Calculated properties

According to r²SCAN, orthorhombic Au3IrNb12 in No. 47 has a DOS at EF of 1.24 per eV per atom. At the r²SCAN level, cubic AgCaInLa in No. 216 shows a DOS at EF of 0.68 per eV per atom. According to r²SCAN, Sr3Ca12Al in P4/mmm has a DOS at EF of 0.92 per eV per atom. At the r²SCAN level, monoclinic PSe3Zr3 in No. 11 shows a DOS at EF of 0.36 per eV per atom. According to r²SCAN, tetragonal AuGa4Pt in No. 123 has a DOS at EF of 0.35 per eV per atom. According to r²SCAN, tetragonal GaRu5Si2Zr2 in No. 127 has a DOS at EF of 0.34 per eV per atom. At the r²SCAN level, tetragonal Mo4Nb3W in No. 123 shows a DOS at EF of 0.52 per eV per atom. At the r2SCAN+rVV10 level, Ba2AlZrS5 in Cmc21 shows a DOS at EF of 0.25 per eV per atom.